Simulation summary

At the mTASK level, Ba2As (Pnma) shows a N(E) within ~0.4 eV of E_F of 0.467 states/eV per atom. At the DFT (LDA) level, a tellurium substitutional on boron in hexagonal B₂Nb (1 out of 16) shows a N(E) within ~0.4 eV of E_F of 0.408 states/eV per atom. According to HSE12, neutral ruthenium on the palladium site in GaPdRuZr (I-4m2, #119) (supercell of 32 atoms) has a N(E) within ~0.4 eV of E_F of 0.252 states/eV per atom. According to DFT (PBEsol), neutral magnesium on the silver site (site 4 of 5) in Ag₁₂AlMg₃ (P4/mmm, #123) (supercell of 32 atoms) has a N(E) within ~0.4 eV of E_F of 0.312 states/eV per atom.